Simulation summary

4H-SiC (P63mc), Sc_Si-Cl_C associate, 4H polytype, charge -1, spin 1/2, on the hexagonal site of C and the quasi-cubic site of Si, about C1 symmetry, nucleus: C with 4 Si at 1.83 to 1.90 Å, 1.83 Å from the atom with the most spin / DD-PBE0 on HSE06 geometries / isotropic ¹³C hyperfine coupling constant: 28.8 MHz / dipolar ¹³C hyperfine coupling constant T (A∥ = a_iso + 2T): 1.75 MHz / local spin population from Voronoi analysis: 0.029 electrons
gallium arsenide GaAs, point defect Fe_i, charge +1, spin 3/2, about C3v symmetry, nucleus: As with 4 Ga at 2.47 to 2.49 Å and 1 Fe at 2.88 Å, 2.88 Å from the atom with the most spin, mean of 3 alike / HSE06 (remark: the isotropic part lacks core polarization; in a test radical the isotropic part was over 25% off the all-electron value) / ⁷⁵As isotropic hyperfine coupling constant a_iso: 23.2 MHz / b(⁷⁵As) (anisotropic hf term, A∥ = a + 2b): -1.51 MHz
hexagonal La2O3 (P-3m1), Al on La's site next to interstitial O, charge +1, spin 1/2, about C1 symmetry / PBEsol on HSE06 geometries / spin population summed over all Al atoms: 0.00 electrons / spin population summed over all La atoms: 0.01 electrons / spin population summed over all O atoms: 1.00 electrons
orthorhombic Sb2Se3, point defect Ar_i / DD-RSH-CAM (remark: this charge state isn't settled) / minimum Ar–Se interatomic distance in charge state 0: 3.04 Å / minimum Ar–Se interatomic distance in charge state -2: 3.07 Å
amorphous In-Ga-Zn oxide (In:Ga:Zn = 4:1:1), O atom (bonded to 2 Ga and 1 Zn; 2.48 Å from the defect) at an O vacancy with one H 4.2 Å away (charge -1; as H on metal; the missing O was bonded to 1 In and 2 Ga; the metals nearest to the vacant site are Zn at 1.7 Å, In at 1.8 Å, In at 2.3 Å, In at 2.4 Å and Ga at 3.5 Å) / LAK on r2SCAN geometries (remark: such values missed their lab check; a learned potential made the glass; metals trap two of the electrons, and in HSE06 such forms are almost never as stable as charge +1) / nuclear quadrupole coupling constant C_Q of ¹⁷O: 5.03 MHz
amorphous gallium zinc oxide with an atomic Ga:Zn ratio of 1:5, Ga atom (bonded to 4 O; 3.71 Å from the defect) at interstitial H (charge -1; as a hydroxyl; nearest metals Zn at 2.5 Å, Zn at 2.5 Å, Zn at 2.8 Å, Zn at 2.9 Å and Ga at 3.0 Å) / HSE06 on r2SCAN geometries (remark: such values missed their lab check; a learned potential made the glass; metals trap two of the electrons, and in HSE06 such forms are almost never as stable as charge +1; includes a lasting rearrangement of the glass) / ⁷¹Ga C_Q: -14.9 MHz
α-Al2O3 (R-3c), Ga_Al-C_O associate, charge -1, spin 1/2, about C1 symmetry, nucleus: O with 4 Al at 1.86 to 1.96 Å, 2.7 Å from the atom with the most spin, mean of 2 alike / HSE06 / isotropic hyperfine parameter a for ¹⁷O: -30.5 MHz / anisotropic part b of the ¹⁷O hyperfine interaction (A∥ = a_iso + 2b): -5.97 MHz / ¹⁷O NQCC: 2.33 MHz / η_EFG: 0.45 / local spin population from Voronoi analysis: 0.041 electrons / s-projected spin magnetization within the atom's PAW sphere: 0.004 electrons
ruthenium oxide RuO2 (P42/mnm), point defect He_i, under 1 bar of He, if no compound forms / RPBE on rescaled r2SCAN geometries (remark: not checked against measurements; run without spin, though r2SCAN would give the crystal moments) / log10 of the helium solubility (atoms per host atom) at 100 °C: -38.5 / log10 of the helium solubility (atoms per host atom) at 400 °C: -24.2 / log10 of the helium solubility (atoms per host atom) at 800 °C: -17.6
2H-WSe2 (P63/mmc), P on Se's site next to a vacancy of W, 2H polytype, at the measured lattice, charge -1, Cs symmetry, local vibrational mode: the 2nd highest of 2 / PBEsol (remark: the ground state's spin is unsure) / ν_harm: 309 cm-1
H3PO4-mediated Si–O bond hydrolysis in SiF3–OSiF3 (SiO2 cluster model) in water, 3 further explicit waters, etchant at 1 mol/L, an alternative to the lowest path found, associative path / ωB97M-V/SMD//B3LYP-D4 (remark: this method missed its lab check; rough, as a constrained structure stands in for a saddle; the vibrations don't confirm a saddle) / Gibbs free energy of activation ΔG‡ at 25 °C for the greatest climb from the reactants or any previously reached minimum: 31.6 kJ mol⁻¹
amorphous indium gallium oxide with an atomic In:Ga ratio of 3:1, In atom (with a share of the trapped electrons; neighbours O at 2.03, 2.15, 2.21, 2.34 and 2.48 Å; nearest metal In at 2.91 Å; 2.78 Å from the defect) at interstitial H (charge -1; as a hydroxyl; nearest metals In at 2.4 Å, In at 2.6 Å, In at 2.8 Å, In at 2.8 Å and In at 3.5 Å) / LAK ΔSCF on r2SCAN geometries (remark: not checked against measurements; a learned potential made the glass; it may ionize in a larger cell; metals trap two of the electrons, and in HSE06 such forms are almost never as stable as charge +1; includes a lasting rearrangement of the glass; without the cell's charged background, about 0.2 eV higher per unit of positive charge) / In 3d core-level shift (CLS) from the mean In binding energy in the pristine film: -0.28 eV
Zr–O bond cleavage by H3PO4 in the zirconium silicate cluster model Zr(OH)3-OSi(OH)3 in aqueous solution, 3 further explicit waters, etchant at 1 mol/L, a path on which the metal first binds the new group / LC-ωPBE-D3(BJ)/SMD//B3LYP-D4 (remark: this method missed its lab check; includes the metal's uptake of water; the metal may hold too few waters; forms with a further bridge, which can be much lower, were left out) / free energy of the product complex with respect to the isolated reactants at 25 °C: -59.3 kJ mol⁻¹